Calculated properties

Calculations on the second transition state in the aqueous cleavage of the In-O bond of In(OH)F(H2O)-OIn(OH)2(H2O) (a cluster model of In2O3) by HF with H3O⁺ (3 further explicit waters, etchant at 1 mol/L, its parts already together, a path on which the metal first binds the new group; at this point: In-O breaks) with B3LYP-D4/C-PCM yield an In–O(leaving group) distance of 3.043 Å and an imaginary frequency (absolute value) of 106 cm^-1.